Calculated properties

Formula; Theory; Remark; Conduction band offset of PbHf0.5Ge0.5O3 with respect to KTaO3 [eV]
potassium tantalate/PbHf0.5Ge0.5O3 heterostructure grown on PrScO3(001); a dielectric-dependent hybrid + spin-orbit coupling; this method failed a lab check: barrier for electrons; 0.328